When the reaction [C2H3O2]* + MoO2Cl2 → Cl* + [C2H3O2]MoO2Cl* at a full inhibitor layer of acetic acid (bound by AcOH + OH* → C2H3O2* + H2O; 4.5 per nm²), less one molecule per cell, on hydroxylated monoclinic ZrO2(-111) with 4.5 bridging OH nm⁻² (in-plane cell area 1.33 nm²) is calculated with rev-vdW-DF2//r2SCAN+rVV10 (remark: not checked against measurements; from a constrained structure, not a true saddle; the constraint may raise the top), the TS energy relative to separated reactants is -0.03 eV and the activation barrier from the adsorbed state is 1.63 eV.

We ran LC-ωPBE-D3(BJ)/SMD//B3LYP-D4 with no outer waters on the aqueous conversion of [MoF4(H2O)2] (octahedral, triplet) to [MoF4(H2O)3] (capped octahedral, triplet) (water in the balanced reaction taken as liquid) (remark: not checked against measurements; a structure keeps a stray imaginary mode) and found that its ΔG⦵ at 25 °C is 30.9 kJ/mol.

We ran RPBE on r2SCAN geometries on vacancy-mediated silicon diffusion in MoN [Pnma] (on the Mo site, paired with a V_Mo, axes b < c < a, rich limits from the pure elements or spontaneous vacancy formation, competing phases ignored) (remark: the same calculation in r2SCAN missed its lab check; the perfect host can distort, which makes this less sure; a structure wasn't relaxed in its final electronic state; may not be converged with the cell's size; diffusion in real samples may be far faster) and found that its Mo-rich activation energy for diffusion via equilibrium vacancies is 2.40 eV and its N-rich activation energy for diffusion via equilibrium vacancies is 1.96 eV.

When Si–Ge bond cleavage in Si(GeH3)(OH)2-GeH3 (SiGe cluster model) by HF with HCl in aqueous solution (associative mechanism, 3 additional explicit waters, preformed etchant complex at 1 mol/L) is calculated with ωB97M-V/C-PCM//B3LYP-D4 (remark: this method missed its lab check; ωB97M-V's barriers for Ge and SiGe are far above those from measured etch rates), the Δ‡G at 25 °C (greatest increase from the reactants or any preceding local minimum) is 82.1 kJ/mol and the log10 of the Eyring rate constant per bond (s⁻¹) at 25 °C and 1 M preassociated etchant is -1.6.

We ran TASK on r2SCAN geometries on thallium-doped silicon (Fd-3m) with a substitutional dopant concentration of 7.7×10²⁰ cm⁻³ (1.56 at.%) (periodic dopants in the neutral charge state, lattice vectors of the r2SCAN-relaxed undoped host, spin-orbit effects omitted) (remark: the same calculation in HSE06 missed its lab check; the mass is rough, as the band is strongly mixed) and found that its hole conductivity effective mass is 0.346 m_0 and its unscreened Drude plasma energy is 1.76 eV.

We ran r2SCAN+rVV10 on the reaction Si-H* + SiH3(NiPr2) → Si-SiH3* + HNiPr2 (ligand exchange on a hydrogen-ended surface) on Si(111) with a monolayer of hydrogen (one H bound to each top Si) (A_cell = 1.15 nm²) and found that its zero-point energy correction to the activation barrier from the adsorbed state is 0.10 eV, its zero-point energy correction to the transition-state energy relative to the separated reactants is 0.11 eV, its zero-point vibrational energy (ZPVE) correction to the adsorption energy prior to reaction is 0.01 eV and its zero-point vibrational energy (ZPVE) correction to the energy of reaction, from separated reactants to separated products is 0.06 eV.

We ran HSE06 at r2SCAN's lattice on the Zn_In–H_i center in bixbyite In2O3 (charge 0, C1 symmetry, local vibrational mode: the highest of 3, mainly a stretch of O-H) (remark: rough, as the stretch pulls hard on its neighbours) and found that its vibrational frequency in the harmonic approximation is 3003 cm⁻¹.

When the reaction Ir(acac)(CO)* → Ir(acac)* + CO* on Ir(111) (acac: acetylacetonate) is calculated with harmonic transition-state theory on r2SCAN+rVV10//rev-vdW-DF2 (remark: the same calculation in rev-vdW-DF2 missed its lab check on barriers), the log10 k_fwd (s⁻¹) at 200 °C is 9.8, the log10 k_fwd (s⁻¹) at 300 °C is 10.1, the log10 k_fwd (s⁻¹) at 400 °C is 10.4 and the log10 of the reverse reaction rate per site in s⁻¹ at unit coverages and 300 °C is 9.3.

We ran ωB97M(2)//PBE0-D3(BJ) on the gas-phase reaction AgCl(PH3) → AgCl + PH3 (remark: not checked against measurements) and found that its bond dissociation enthalpy, ΔH_298 is 134.6 kJ/mol.

We ran harmonic transition-state theory on rev-vdW-DF2 on decomposition of adsorbed Ru(CH2CHCH2)(CH2CCH2) to adsorbed Ru(CH2CHCH2) and adsorbed CH2CCH2 on the Ru(0001) surface (remark: this method missed its lab check on barriers) and found that its log10 k_fwd (s⁻¹) at 200 °C is 8.4, its log10 k_fwd (s⁻¹) at 300 °C is 9.4, its log10 k_fwd (s⁻¹) at 400 °C is 10.1 and its log10 of the reverse reaction rate per site in s⁻¹ at unit coverages and 300 °C is 10.1.

When vacancy-mediated gold diffusion in AlN2Ti [I41/amd] (atomically ordered alloy, impurity substituting for nitrogen and paired with a vacant nitrogen site) is calculated with PBEsol on r2SCAN geometries (remark: the same calculation in r2SCAN missed its lab check), the extrinsic diffusion activation energy (fixed vacancy concentration) is 2.55 eV.

When the Cl + Sc system (two neutral atoms in free space) (lowest-lying state found, unrestricted orbitals) is calculated with scalar-relativistic r2SCAN, the ⟨S**2⟩ at r = 1 Å is 6.00, the ⟨S**2⟩ at r = 1.1 Å is 2.27, the ⟨S**2⟩ at r = 1.2 Å is 2.03, the ⟨S**2⟩ at r = 1.3 Å is 0.00, the ⟨S**2⟩ at r = 1.4 Å is 0.00 and the ⟨S**2⟩ at r = 1.5 Å is 0.00.